[optB88-vdW//rev-vdW-DF2] reaction Mo((CH3)3CN)2(N(CH3)2)2* + O* → Mo(CH3C(CH2)(CH3)N)((CH3)3CN)(N(CH3)2)2* + OH* on Mo(110) precovered with 4.6 O per nm², A = 1.75 nm² (remark: the same calculation in rev-vdW-DF2 missed its lab check on clean surfaces' barriers; the clean surface's cell may differ in width): energy of the transition state less that on the clean surface, both relative to the gas = 1.10 eV
[r2SCAN+rVV10//rev-vdW-DF2] the reaction Rh(cod)(Cp)* + O* → Rh(cyclo[CCHCHCHCH])(cod)* + OH* on Rh(111) precovered with 5.1 O per nm², 1.57 nm² cell, cod: 1,5-cyclooctadiene (remark: the same calculation in rev-vdW-DF2 missed its lab check on clean surfaces' barriers; the barrier may be too high, as the path starts above the reactants' lowest state; a lower path, on which other bonds change too, may exist; the slab's lower magnetic state isn't used; the clean surface's cell may differ in width): energy of the transition state less that on the clean surface, both relative to the gas = 0.86 eV
[r2SCAN+rVV10//rev-vdW-DF2] reaction Ru(chd)(CO)3* → Ru(CO)3* + chd* on Ru(0001) precovered with 7.5 O per nm², 1.59 nm² cell, chd: 1,3-cyclohexadiene (remark: the same calculation in rev-vdW-DF2 missed its lab check on clean surfaces' barriers; only an estimate, as no saddle converged; the clean surface's value is doubtful): energy of the transition state less that on the clean surface, both relative to the gas = 2.47 eV